First-principles data

According to MS-PBEl, Mo [Ibam] has a N(E) within ~0.2 eV of EF of 1.045 states/eV per atom.